DFT results

LDA+SOC gives trigonal LaPtI [P-3m1, No. 164] a CBM effective mass of 1.14 mₑ.

r2SCAN gives orthorhombic NbWMo$_2$ (010) [Immm, No. 71] (thickness t = 9.0 Å) a surface energy σ of 2.96 J m⁻².

rVV10 predicts that V2TiMoS8 [Pmm2] has a DOS within ~0.4 eV of E$_F$ of 0.513 states/eV per atom, a DOS spin polarization near E$_F$ of 21.66 % and a maximum atom-resolved spin moment of 0.783 Bohr magnetons.

LDA predicts that monoclinic MgB$_2$F$_8$ [C2/m, No. 12] (remark: doubtful) has an orientationally averaged effective hole mass (harmonic average) of 8.611 mₑ.